one adsorbed O atom on an Ir(111) substrate by r2SCAN+rVV10 → adatom–Ir bond length (shortest) at the most stable site 2.04 Å, zad − z_top(clean) at the lowest-energy site 1.33 Å, Bader charge at the lowest-energy site -0.81 e, Hirshfeld spin moment (absolute value) of the adsorbed atom at its global-minimum adsorption site 0.00 μB, ΔE(hcp − fcc) 0.176 eV